* lanthanum scandium arsenide (LaScAs$_{2}$) (space group R$\bar{3}$m): r²SCAN (remark: metallic, and in good metals electrons carry most of the heat) bulk over shear modulus 1.63, longitudinal sound speed 5.06 km/s, transverse sound speed 2.94 km/s, mean sound speed 3.26 km/s, Debye temperature 332 K, minimum lattice thermal conductivity 0.71 W/(m K)
* monoclinic BaCaGeS4 (space group P2_1/m): r2SCAN+rVV10 shifted to the HSE06 gap refractive index at long wavelengths 2.22, electronic permittivity 4.92, refractive index at 589 nm 2.31, birefringence at long wavelengths 0.046, birefringence at 589 nm 0.045, Abbe number 20
* KLaSiO4 (space group Pnma): r²SCAN electrons per atom (filled shells, K 3p) 5.9, band centre from the valence band top (filled shells, K 3p) -11.41 eV, electrons per atom (filled shells, La 5d) 1.1, band centre from the valence band top (filled shells, La 5d) -2.56 eV, electrons per atom (filled shells, La 4f) 0.2, band centre from the valence band top (filled shells, La 4f) -1.61 eV
* Ba$_{2}$SbI (space group R$\bar{3}$m): r2SCAN+rVV10 bulk modulus 24 GPa